DFT results

## ScIrAl (#62), face: (1 0 1)
a learned potential, on slabs that it relaxed and DFT didn't results
weighted surface energy ⟨γ⟩ from the Wulff construction (slabs optimised with an ML potential, not with DFT): 1.97 J m⁻²
fractional contribution of the dominant facet family to the Wulff surface area, using MLFF-relaxed rather than DFT-relaxed slabs: 26 %
flatness of the Wulff construction from slabs optimized with a machine-learned interatomic potential and not with DFT: 1.06
equilibrium crystal shape (ECS) elongation from MLFF-relaxed slabs without DFT relaxation: 1.02
Wulff shape sphericity (MLIP-relaxed slabs, no DFT relaxation): 0.97
proportion of the equilibrium habit covered by {101} faces, based on MLP-relaxed slabs without DFT re-relaxation: 11 %

## cinnabar-type mercury(II) telluride
optB86b-vdW results
E_form: -0.07 eV atom⁻¹
experiment: HgTe (cubic, F-43m): formation enthalpy = -32.2 kJ/mol (298 K)